First-principles data

BiSb₂S₅ in P1̄ | r2SCAN+rVV10 | net moment 0.00 μB/atom
K₂Fe₂TiO₆ in C222₁ | HSE06 | net moment 0.00 μB/atom